| crystal | symmetry | system | method | remark | result |
|---|---|---|---|---|---|
| clean NiSi(010) (Pnma setting, b the shortest axis) | - | C atom (bonded to 3 H and C; one of 8 alike) of intact adsorbed Ti(OiPr)4, coverage 0.44 per nm² | PBEsol ΔSCF on r2SCAN+rVV10 geometries | not checked against measurements; the thin slab distorts; the surface is metastable, as it has a lower form; partly dissociated, with a bond stretched by over 18% | core-level C 1s binding-energy shift (relative to C bonded to 3 H and C in gaseous Ti(OiPr)4, after adding the adsorbate-free surface's work function) -0.20 eV |
| pristine TiN (100) facet | - | C atom (bonded to H and 2 C, and to Ti of the surface) of intact adsorbed (benzene)(1,3-cyclohexadiene)ruthenium, coverage 0.86 per nm² | RPBE ΔSCF on r2SCAN+rVV10 geometries | not checked against measurements; partly dissociated, with a bond stretched by over 18% | core-level C 1s binding-energy shift (relative to C bonded to H, 2 C and Ru in gaseous Ru(C6H6)(chd), a mean over 6 such atoms, after adding the adsorbate-free surface's work function) -3.15 eV |
| siloxane-terminated α-quartz SiO₂(0001) surface | - | C atom (in C3H8N; bonded to 3 H and N) of the adsorbed product of the step Hf(NEtMe)4 → Hf(NEtMe)3* + NEtMe*, coverage 0.70 per nm² | PBEsol ΔSCF on r2SCAN+rVV10 geometries | not checked against measurements; the product may have lower forms | core-level C 1s binding-energy shift (relative to C bonded to 3 H and N in gaseous Hf(NEtMe)4, a mean over 4 such atoms) 0.76 eV |
| OH-terminated anatase TiO₂(001) (4.7 terminal OH nm⁻²) | - | C atom (bonded to 3 H and C) of intact adsorbed EtOH, coverage 0.78 per nm² | HSE06 ΔSCF on r2SCAN+rVV10 geometries | not checked against measurements; the real surface's full reconstruction is left out | core-level C 1s binding-energy shift (relative to C bonded to 3 H and C in gaseous EtOH) -0.22 eV |
| silicon (100) surface (2×1) whose dimers each carry one hydrogen atom and one OH group, with all the groups on the same side of the row | - | C atom (in a molecule with no bond to the surface; bonded to H and 2 C; one of 5 alike) of intact adsorbed aniline, coverage 0.85 per nm² | r2SCAN ΔSCF on r2SCAN+rVV10 geometries | not checked against measurements; the surface is metastable, as it has a lower form | core-level C 1s binding-energy shift (relative to C bonded to H and 2 C in gaseous aniline, a mean over 5 such atoms) -0.71 eV; initial-state part of the C 1s shift (relative to C bonded to H and 2 C in gaseous aniline, a mean over 5 such atoms) 0.38 eV; final-state (screening) part of the C 1s shift (relative to C bonded to H and 2 C in gaseous aniline, a mean over 5 such atoms) -1.09 eV |
| hydroxylated m-ZrO₂(001) at a bridging OH coverage of 7.5 nm⁻² | - | C atom (in C4H10AlO; bonded to H, O and 2 C) of the adsorbed product of the step O-H* + AlMe2(OiPr) → O-AlMe(OiPr)* + CH4, coverage 0.93 per nm² | PBEsol ΔSCF on r2SCAN+rVV10 geometries | not checked against measurements; the product may have lower forms | core-level C 1s binding-energy shift (relative to C bonded to H, O and 2 C in gaseous AlMe2(OiPr)) -0.96 eV |
| β-Si₃N₄(0001) (6.0 NH₂/nm², 6.0 NH/nm²) | - | C atom (in a molecule with no bond to the surface; bonded to 4 C) of intact adsorbed dicobalt hexacarbonyl tert-butylacetylene, coverage 0.67 per nm² | HSE06 ΔSCF on r2SCAN+rVV10 geometries | not checked against measurements | core-level C 1s binding-energy shift (relative to C bonded to 4 C in gaseous CCTBA) -0.89 eV |
| bare Cu(111) | - | C atom (bonded to 2 H, N and C; one of 4 alike) of intact adsorbed Hf(NEtMe)4, coverage 0.67 per nm² | RPBE ΔSCF on r2SCAN+rVV10 geometries | not checked against measurements | core-level C 1s binding-energy shift (relative to C bonded to 2 H, N and C in gaseous Hf(NEtMe)4, after adding the adsorbate-free surface's work function) -0.54 eV |
| bare RuAl(110) | - | C atom (bonded to H and 2 C, and to Ru of the surface) of intact adsorbed (2,4-dimethylpentadienyl)(ethylcyclopentadienyl)ruthenium, coverage 1.00 per nm² | PBEsol ΔSCF on r2SCAN+rVV10 geometries | not checked against measurements; partly dissociated, with a bond stretched by over 18% | core-level C 1s binding-energy shift (relative to C bonded to H, 2 C and Ru in gaseous Ru(EtCp)(dmpd), 1.43, 1.43 and 2.18 Å from its heavy neighbours, after adding the adsorbate-free surface's work function) -1.03 eV |
| SiO₂ on polar 4H-SiC surfaces | - | C atom (bonded to 1 H at 1.09 Å and 3 Si at 1.86 to 1.87 Å; bonded to the added H; 3.9 Å into the 4H-SiC from the interface at the Si face (0001) of 4H-SiC) at a Si vacancy with added 2 H (charge 0; 3.0 Å into the 4H-SiC from the interface at the Si face (0001) of 4H-SiC) in a stack | r2SCAN ΔSCF on HSE06 geometries | atoms' shifts narrowly missed their lab check; one small model of the interface | core-level C 1s binding-energy shift (relative to the same atom without the defect) 0.05 eV |
| HfO₂(-111) (monoclinic, hydroxylated, 2.3 terminal OH nm⁻² + 2.3 bridging OH nm⁻²) | - | C atom (bonded to 2 H and 2 F) of intact adsorbed CH2F2, coverage 0.76 per nm² | PBEsol ΔSCF on r2SCAN+rVV10 geometries | not checked against measurements; less sure, as electrons probably drifted into a level that the hole pulls down | core-level C 1s binding-energy shift (relative to C bonded to 2 H and 2 F in gaseous CH2F2) -1.26 eV |
| h-BN | No. 194 | Al_B–C_B complex, at the measured lattice, charge +1, atom: C with 3 N at 1.33 to 1.39 Å, part of the defect | PBEsol ΔSCF on r2SCAN geometries | such values missed their lab check | core-level C 1s binding-energy shift (relative to C on N's site at charge -1) 9.36 eV |
| hydroxylated (0001)-oriented α-Al₂O₃ slab with 5.1 singly coordinated and 5.1 bridging OH groups per nm² | - | C atom (bonded to 3 H and O) of intact adsorbed MeOH, coverage 0.73 per nm² | PBEsol ΔSCF on r2SCAN+rVV10 geometries | not checked against measurements; a bond of the surface opens | core-level C 1s binding-energy shift (relative to C bonded to 3 H and O in gaseous MeOH) 0.36 eV |
| amorphous Ta2O5 with 4.7 OH per nm² | - | C atom (in C2H5Al; bonded to 3 H and C) of the adsorbed product of the step O-H* + O-AlEt2* → (O)2AlEt* + C2H6 (earlier: AlEt3 monomer binds at O-H and loses Et as C2H6), coverage 0.79 per nm² | PBEsol ΔSCF on r2SCAN+rVV10 geometries | not checked against measurements; one small patch, and a learned potential made the glass; the surface is metastable, as it has a lower form; the product may have lower forms | core-level C 1s binding-energy shift (relative to C bonded to 3 H and C in gaseous AlEt3) -1.30 eV |
| bare Ru(0001) slab | - | C atom (bonded to 3 H and C; C-C 1.50 Å; one of 2 alike) of intact adsorbed (3-aminopropyl)triethoxysilane, coverage 0.63 per nm² | RPBE ΔSCF on r2SCAN+rVV10 geometries | not checked against measurements | core-level C 1s binding-energy shift (relative to C bonded to 3 H and C in gaseous APTES, after adding the adsorbate-free surface's work function) -0.33 eV |
| pristine In₀.₅Ga₀.₅As (110) facet | - | C atom (bonded to 3 H and Si; one of 3 alike) of intact adsorbed SiMe3(NMe2), coverage 0.69 per nm² | HSE06 ΔSCF on r2SCAN+rVV10 geometries | not checked against measurements; the alloy is an ordered stand-in | core-level C 1s binding-energy shift (relative to C bonded to 3 H and Si in gaseous SiMe3(NMe2)) -0.22 eV |
| hydroxyl-covered wurtzite-type ZnO(0001) bearing 5.6 bridge-bonded OH groups per square nanometer | - | C atom (bonded to 3 H and N; one of 2 alike) of intact adsorbed SiMe3(NMe2), coverage 0.92 per nm² | HSE06 ΔSCF on r2SCAN+rVV10 geometries | not checked against measurements; the slab has an unscreened polarization field; a bond of the surface opens | core-level C 1s binding-energy shift (relative to C bonded to 3 H and N in gaseous SiMe3(NMe2)) -1.81 eV |
| bare W(110) slab | - | C atom (in C8H23HfN4; bonded to 2 H and N, and to 3 W of the surface) of reacted Hf(NMe2)4 (split into C8H23HfN4 (on W) and H (on W)), coverage 0.88 per nm² | r2SCAN ΔSCF on r2SCAN+rVV10 geometries | not checked against measurements; other products may be lower | core-level C 1s binding-energy shift (relative to C bonded to 3 H and N in gaseous Hf(NMe2)4, a mean over 8 such atoms, after adding the adsorbate-free surface's work function) -0.54 eV; initial-state part of the C 1s shift (relative to C bonded to 3 H and N in gaseous Hf(NMe2)4, a mean over 8 such atoms, after adding the adsorbate-free surface's work function) 2.75 eV; final-state (screening) part of the C 1s shift (relative to C bonded to 3 H and N in gaseous Hf(NMe2)4, a mean over 8 such atoms, after adding the adsorbate-free surface's work function) -3.29 eV |
| OH-terminated bixbyite In₂O₃(111) with a bridging OH density of 3.4 nm⁻² | - | C atom (in C12H33HfN4; bonded to 2 H, N and C; C-N 1.46 Å, C-C 1.52 Å; one of 2 alike) of reacted Hf(NEtMe)4 (turned into C12H33HfN4 (with H from the slab, on O)), coverage 0.56 per nm² | PBEsol ΔSCF on r2SCAN+rVV10 geometries | not checked against measurements; other products may be lower | core-level C 1s binding-energy shift (relative to C bonded to 2 H, N and C in gaseous Hf(NEtMe)4) -0.88 eV |
| bare 4H-SiC(11-20) | - | C atom (bonded to 3 H and N; the lower in binding energy of 2 such) of intact adsorbed SiMe3(NMe2), coverage 0.93 per nm² | HSE06 ΔSCF on r2SCAN+rVV10 geometries | not checked against measurements; at best metastable, as a reacted form is lower | core-level C 1s binding-energy shift (relative to C bonded to 3 H and N in gaseous SiMe3(NMe2)) -0.30 eV |
| pristine GaAs (110) facet | - | C atom (bonded to H, 2 C and Zr; one of 5 alike) of intact adsorbed ZrCp(NMe2)3, coverage 0.74 per nm² | HSE06 ΔSCF on r2SCAN+rVV10 geometries | not checked against measurements | core-level C 1s binding-energy shift (relative to C bonded to H, 2 C and Zr in gaseous ZrCp(NMe2)3) -0.18 eV |
| gaseous diethylamine (HNEt2) | - | C atom (bonded to 3 H and C; one of 2 alike), isolated molecule | CCSD(T) with a fixed core hole on r2SCAN+rVV10 geometries | - | core-level C 1s binding-energy shift (relative to C bonded to 4 H in gaseous CH4) -0.28 eV |
| gaseous trimethylamine (NMe3) | - | C atom (bonded to 3 H and N; one of 3 alike), isolated molecule | CCSD(T) with a fixed core hole on r2SCAN+rVV10 geometries | - | core-level C 1s binding-energy shift (relative to C bonded to 4 H in gaseous CH4) 0.47 eV |
| clean (001)-oriented C54 TiSi₂ surface | - | C atom (bonded to 3 H and N; one of 4 alike) of intact adsorbed Hf(NEtMe)4, coverage 0.64 per nm² | r2SCAN ΔSCF on r2SCAN+rVV10 geometries | not checked against measurements; the thin slab distorts; the surface is metastable, as it has a lower form | core-level C 1s binding-energy shift (relative to C bonded to 3 H and N in gaseous Hf(NEtMe)4, a mean over 4 such atoms, after adding the adsorbate-free surface's work function) -1.43 eV; initial-state part of the C 1s shift (relative to C bonded to 3 H and N in gaseous Hf(NEtMe)4, a mean over 4 such atoms, after adding the adsorbate-free surface's work function) 0.51 eV; final-state (screening) part of the C 1s shift (relative to C bonded to 3 H and N in gaseous Hf(NEtMe)4, a mean over 4 such atoms, after adding the adsorbate-free surface's work function) -1.94 eV |